{"formula": "B1 MgO in which 1 Mg atoms are replaced by Ti and 2 more by Li, in 16 formula units", "case": "lowest arrangement found, stress-free, space group I4/mmm, pseudocubic axes a ≤ b ≤ c", "xc": "DFT (LDA)", "remark": "the same calculation in r2SCAN+rVV10 missed its lab check", "soft-mode frequency along a [cm-1]": 263, "soft-mode frequency along b [cm-1]": 270, "soft-mode frequency along c [cm-1]": 270, "soft-mode share of the ionic permittivity along a": 0.11, "soft-mode share of the ionic permittivity along b": 0.11, "soft-mode share of the ionic permittivity along c": 0.11}
{"formula": "Ruddlesden-Popper Ba5Ti4O13", "case": "stress-free, space group Fmm2, the ideal Ruddlesden-Popper cell's axes a ≤ b", "xc": "r2SCAN+rVV10", "remark": "this method missed its lab check; the cell is polar, so this may be a frozen ferroelectric's response", "soft-mode frequency along a [cm-1]": 171, "soft-mode frequency along b [cm-1]": 171, "soft-mode frequency along c [cm-1]": 103, "soft-mode share of the ionic permittivity along a": 0.22, "soft-mode share of the ionic permittivity along b": 0.22, "soft-mode share of the ionic permittivity along c": 0.15}
{"formula": "(La, Sc) co-substituted perovskite BaTiO3 (2 La on Ba sites and 2 Sc on Ti sites per 8 formula units)", "case": "one quasi-random cell, stress-free, space group Cm, pseudocubic axes a ≤ b ≤ c", "xc": "r2SCAN+rVV10", "remark": "this method missed its lab check; the cell is polar, so this may be a frozen ferroelectric's response", "soft-mode frequency along a [cm-1]": 152, "soft-mode frequency along b [cm-1]": 152, "soft-mode frequency along c [cm-1]": 71, "soft-mode share of the ionic permittivity along a": 0.13, "soft-mode share of the ionic permittivity along b": 0.13, "soft-mode share of the ionic permittivity along c": 0.26}
{"formula": "KNbO3 perovskite", "case": "(110) film at 0% biaxial strain, space group R3m, pseudocubic axes a ≤ b", "xc": "DFT (LDA)", "remark": "the same calculation in r2SCAN+rVV10 missed its lab check; the cell is polar, so this may be a frozen ferroelectric's response; one mode may be slightly unstable; r2SCAN+rVV10 missed a lab check of how strain shifts anatase's soft mode", "soft-mode frequency along a [cm-1]": 160, "soft-mode frequency along b [cm-1]": 160, "soft-mode frequency along c [cm-1]": 159, "soft-mode share of the ionic permittivity along a": 0.72, "soft-mode share of the ionic permittivity along b": 0.72, "soft-mode share of the ionic permittivity along c": 0.74}
{"formula": "(Ca, Hf) co-substituted perovskite SrTiO3 (4 Ca on Sr sites and 4 Hf on Ti sites per 8 formula units)", "case": "one quasi-random cell, stress-free, space group P1, pseudocubic axes a ≤ b ≤ c", "xc": "DFT-PBEsol", "remark": "the same calculation in r2SCAN+rVV10 missed its lab check; the perovskite cell's tilts and polarity may come from its cation order; the cell is polar, so this may be a frozen ferroelectric's response; omits the quantum motion that keeps real SrTiO3 non-polar", "soft-mode frequency along a [cm-1]": 114, "soft-mode frequency along b [cm-1]": 61, "soft-mode frequency along c [cm-1]": 157, "soft-mode share of the ionic permittivity along a": 0.11, "soft-mode share of the ionic permittivity along b": 0.15, "soft-mode share of the ionic permittivity along c": 0.07}
{"formula": "(Sr, Ta) co-doped rutile TiO2 with 1 Sr and 2 Ta on Ti sites in 16 formula units", "case": "lowest arrangement found, stress-free, space group P1, the ideal rutile cell's axes a ≤ b", "xc": "r2SCAN+rVV10", "remark": "this method missed its lab check; the rutile cell can't hold a distortion that may lower it; the cell is polar, so this may be a frozen ferroelectric's response; undoped rutile TiO2 comes out much too soft", "soft-mode frequency along a [cm-1]": 145, "soft-mode frequency along b [cm-1]": 66, "soft-mode frequency along c [cm-1]": 78, "soft-mode share of the ionic permittivity along a": 0.14, "soft-mode share of the ionic permittivity along b": 0.12, "soft-mode share of the ionic permittivity along c": 0.40}
{"formula": "perovskite SrHfO3 with 1 Zn for Hf and 2 Nb for Hf in 8 formula units", "case": "lowest arrangement found, stress-free, space group P-1, pseudocubic axes a ≤ b ≤ c", "xc": "DFT (LDA)", "remark": "the same calculation in r2SCAN+rVV10 missed its lab check", "soft-mode frequency along a [cm-1]": 188, "soft-mode frequency along b [cm-1]": 189, "soft-mode frequency along c [cm-1]": 164, "soft-mode share of the ionic permittivity along a": 0.11, "soft-mode share of the ionic permittivity along b": 0.13, "soft-mode share of the ionic permittivity along c": 0.19}
{"formula": "(Al, Mo) co-doped rutile TiO2 with 2 Al and 1 Mo on Ti sites in 8 formula units", "case": "lowest arrangement found, stress-free, space group C2, the ideal rutile cell's axes a ≤ b", "xc": "DFT-PBEsol", "remark": "the same calculation in r2SCAN+rVV10 missed its lab check; functionals give different space groups; the cell is polar, so this may be a frozen ferroelectric's response; undoped rutile TiO2 comes out much too soft", "soft-mode frequency along a [cm-1]": 69, "soft-mode frequency along b [cm-1]": 69, "soft-mode frequency along c [cm-1]": 130, "soft-mode share of the ionic permittivity along a": 0.70, "soft-mode share of the ionic permittivity along b": 0.70, "soft-mode share of the ionic permittivity along c": 0.35}
{"formula": "(Nd, Al) co-substituted perovskite SrTiO3 (6 Nd on Sr sites and 6 Al on Ti sites per 8 formula units)", "case": "one quasi-random cell, stress-free, space group Amm2, pseudocubic axes a ≤ b ≤ c", "xc": "DFT (LDA)", "remark": "the same calculation in r2SCAN+rVV10 missed its lab check; omits the quantum motion that keeps real SrTiO3 non-polar", "soft-mode frequency along a [cm-1]": 177, "soft-mode frequency along b [cm-1]": 158, "soft-mode frequency along c [cm-1]": 158, "soft-mode share of the ionic permittivity along a": 0.20, "soft-mode share of the ionic permittivity along b": 0.20, "soft-mode share of the ionic permittivity along c": 0.20}
{"formula": "rutile TiO2 with 1 Y for Ti and 1 V for Ti in 16 formula units", "case": "lowest arrangement found, stress-free, space group P1, the ideal rutile cell's axes a ≤ b", "xc": "DFT (LDA)", "remark": "the same calculation in r2SCAN+rVV10 missed its lab check; the rutile cell can't hold a distortion that may lower it; the cell is polar, so this may be a frozen ferroelectric's response; undoped rutile TiO2 comes out much too soft", "soft-mode frequency along a [cm-1]": 59, "soft-mode frequency along b [cm-1]": 59, "soft-mode frequency along c [cm-1]": 74, "soft-mode share of the ionic permittivity along a": 0.29, "soft-mode share of the ionic permittivity along b": 0.26, "soft-mode share of the ionic permittivity along c": 0.23}
{"formula": "rs-SrO (16-f.u. supercell, 2 Sr replaced with Be)", "case": "one quasi-random cell, stress-free, space group P-1, pseudocubic axes a ≤ b ≤ c", "xc": "DFT (LDA)", "remark": "the same calculation in r2SCAN+rVV10 missed its lab check", "soft-mode frequency along a [cm-1]": 218, "soft-mode frequency along b [cm-1]": 184, "soft-mode frequency along c [cm-1]": 215, "soft-mode share of the ionic permittivity along a": 0.21, "soft-mode share of the ionic permittivity along b": 0.15, "soft-mode share of the ionic permittivity along c": 0.18}
{"formula": "anatase TiO2 co-doped with 1 B on Ti and 1 F on O sites per 16 formula units", "case": "lowest arrangement found, stress-free, space group P1, the ideal anatase cell's axes a ≤ b", "xc": "r2SCAN+rVV10", "remark": "this method missed its lab check; the cell is polar, so this may be a frozen ferroelectric's response", "soft-mode frequency along a [cm-1]": 264, "soft-mode frequency along b [cm-1]": 260, "soft-mode frequency along c [cm-1]": 335, "soft-mode share of the ionic permittivity along a": 0.26, "soft-mode share of the ionic permittivity along b": 0.27, "soft-mode share of the ionic permittivity along c": 0.30}
{"formula": "8-formula-unit perovskite SrZrO3 cell containing 2 Bi in place of Sr and 1 vacant Sr site", "case": "lowest arrangement found, stress-free, space group Pm, pseudocubic axes a ≤ b ≤ c", "xc": "DFT-PBEsol", "remark": "the same calculation in r2SCAN+rVV10 missed its lab check; the cell is polar, so this may be a frozen ferroelectric's response", "soft-mode frequency along a [cm-1]": 64, "soft-mode frequency along b [cm-1]": 215, "soft-mode frequency along c [cm-1]": 56, "soft-mode share of the ionic permittivity along a": 0.10, "soft-mode share of the ionic permittivity along b": 0.17, "soft-mode share of the ionic permittivity along c": 0.20}
{"formula": "Ruddlesden-Popper phase Sr2HfO4", "case": "(001) film at 0% biaxial strain, space group P42/ncm, the ideal Ruddlesden-Popper cell's axes a ≤ b", "xc": "DFT (LDA)", "remark": "the same calculation in r2SCAN+rVV10 missed its lab check; r2SCAN+rVV10 missed a lab check of how strain shifts anatase's soft mode", "soft-mode frequency along a [cm-1]": 137, "soft-mode frequency along b [cm-1]": 137, "soft-mode share of the ionic permittivity along a": 0.10, "soft-mode share of the ionic permittivity along b": 0.10}
{"formula": "(110)-oriented SrTiO3/CaTiO3 perovskite superlattice", "case": "1 and 3 cation planes in turn, stress-free, space group Pcc2, pseudocubic axes a ≤ b", "xc": "DFT-PBEsol", "remark": "the same calculation in r2SCAN+rVV10 missed its lab check; the cell is polar, so this may be a frozen ferroelectric's response; omits the quantum motion that keeps real SrTiO3 non-polar", "soft-mode frequency along a [cm-1]": 74, "soft-mode frequency along b [cm-1]": 74, "soft-mode frequency along c [cm-1]": 95, "soft-mode share of the ionic permittivity along a": 0.23, "soft-mode share of the ionic permittivity along b": 0.23, "soft-mode share of the ionic permittivity along c": 0.38}
{"formula": "anatase-type TiO2 with Ti-site co-doping by 1 Ga and 1 V per 16 formula units", "case": "lowest arrangement found, stress-free, space group P1, the ideal anatase cell's axes a ≤ b", "xc": "DFT (LDA)", "remark": "the same calculation in r2SCAN+rVV10 missed its lab check; the cell is polar, so this may be a frozen ferroelectric's response", "soft-mode frequency along a [cm-1]": 252, "soft-mode frequency along b [cm-1]": 256, "soft-mode frequency along c [cm-1]": 344, "soft-mode share of the ionic permittivity along a": 0.43, "soft-mode share of the ionic permittivity along b": 0.17, "soft-mode share of the ionic permittivity along c": 0.30}